Calculations on ZnCaPF in P4/nmm, No. 129 with r2SCAN yield a mean net atomic charge of Ca from Bader analysis of 1.61 e, a mean net atomic charge of Zn from Bader analysis of 0.58 e, a mean net atomic charge of P from Bader analysis of -1.34 e and a mean net atomic charge of F from Bader analysis of -0.86 e. With r2SCAN, we obtain for YbHCl in P4/nmm, No. 129 a mean net atomic charge of Yb from Bader analysis of 1.53 e, a mean net atomic charge of H from Bader analysis of -0.71 e and a mean net atomic charge of Cl from Bader analysis of -0.83 e.